Computed values

[r2SCAN+rVV10] α-cristobalite SiO2(101) slab with single (Q3) silanols at a coverage of 4.9 nm⁻², Al atom (bonded to 2 C and 2 Cl) of intact adsorbed [AlMe2Cl]2, coverage 0.61 × 10¹⁴ cm⁻² (remark: partly dissociated, with a bond stretched by over 18%): shortest bond length Al-C = 1.94 Å, longest bond length Al-C = 1.96 Å, shortest bond length Al-Cl = 2.22 Å, longest bond length Al-Cl = 2.32 Å, height above the adsorbate-free surface's top heavy atom = 2.7 Å